formula & space group & case & theory & remark & result & expt. \\
\hline
PtNiGe₂ & #31 & - & DFT (PBEsol) & - & lattice constant a 3.615 Å; lattice constant b 5.498 Å; lattice constant c 5.941 Å; density 11.22 g/cm³; mean distance to the nearest neighbour 2.418 Å; shortest distance between two atoms 2.408 Å & - \\
α-quartz SiO2 & P3221 & (0001) surface, 5.5 Å film & DFT (PBEsol) & - & ionization potential 8.27 eV & SiO2 (amorphous): ionisation energy 9.4 eV \\
Ga2AlAs3 & Imm2 & (010) surface, 6.0 Å film & r2SCAN meta-GGA & - & computed band gap 0.51 eV & - \\
rhombohedral CdSnO₃ & - & (112̄0) facet, t_film = 5.5 Å & DFT (PBEsol) & - & ionization potential 6.73 eV & - \\
ordered Ga₀.₂₅Al₀.₇₅P & #1 & neutral P-site vacancy (site 2 of 4), 32-atom host supercell & DFT-LDA & doubtful: the moment doesn't fit the electron count, so bands are partly filled on this k-mesh & computed widest gap near the Fermi level 1.132 eV; computed gap between filled and empty levels 0.000 eV & - \\
Sn2BiSb3Te8 & Pm & sheet, 1 layer & rev-vdW-DF2 & - & mean electron mass 0.10 electron masses & - \\
Cd₂ZnTe₃ & #156 & - & HSE06@PBE & - & computed band gap 1.33 eV & - \\
Si₂GeC & #115 & - & DFT (PBE) & - & density 3.816 g/cm³; mean distance to the nearest neighbour 2.082 Å; mean distance from C to its 4 nearest neighbours 2.002 Å; mean distance from Ge to its 4 nearest neighbours 2.324 Å & - \\
TaMo₃S₅Se₃ & #156 & - & rev-vdW-DF2 & - & computed gap between filled and empty levels 0.000 eV & - \\
Ga3TeSe2 & - & sheet & r2SCAN meta-GGA & - & ionization potential 5.69 eV & - \\
TiGeO₄ & #65 & (010) facet, t_film = 9.8 Å & GLLB-SC & - & computed band gap 2.52 eV & - \\
LiIrGa₂ & #139 & neutral Li-site vacancy, (001)-oriented, in-plane biaxial strain of +1.5%, supercell size 32 atoms & DFT (PBEsol) & - & density of states within about 0.4 eV of the Fermi level 0.400 states/eV per atom & - \\
NbWTe₄ & #187 & I replacing Te (next to 3 Nb), 1 of 16 replaced & rev-vdW-DF2 & - & lattice constant a 3.599 Å; lattice constant c 14.03 Å; mean distance from the doped site to its 3 nearest neighbours 2.858 Å; change in volume per atom 0.859 % & - \\
GaAl₂N₃ & #156 & neutral N-site vacancy (next to 1 Al and 3 Ga), 24-atom supercell, referenced to the pure elements & DFT (PBEsol) & - & defect formation energy 3.81 eV & - \\
WMoTe3S & - & sheet & DFT (PBE) & doubtful & density of states within about 0.4 eV of the Fermi level 0.261 states/eV per atom & - \\
NbSiAs & #129 & (100) facet, t_film = 6.9 Å & DFT (PBEsol) & - & density of states within about 0.2 eV of the Fermi level 0.587 states/eV per atom & - \\